Simulation summary

When F_i in molybdenum hemicarbide (Pbcn) (lowest-energy site, F coordinated by 3 Mo and 1 C) is calculated with DFT (r2SCAN), the minimum F-Mo distance is 2.01 Å, the minimum F-C distance is 2.59 Å and the distance from F to the nearest ideal Mo lattice site is 1.43 Å.